The recoil ejection of RuCl from the surface of initially bare Ru(0001), then modified (added Cl: 1.3 per nm²) (kick along the outward normal to the group fragment of 1 Ru and 1 Cl as a whole with ligands that it shared with its neighbours, which has 9 Ru-Ru and 2 Cl-Ru bonds to the surface and whose Ru lies 1.95 Å below the highest atom, 0.76 nm² cell at 0 K, one trajectory after a recoil of 8.844 eV) was studied in r2SCAN molecular dynamics, where its rise of the fragment of 1 Ru and 1 Cl (at 169.09 fs) equals 3.51 Å and its rise of the fragment of 1 Ru and 1 Cl (at 245 fs) equals 4.02 Å.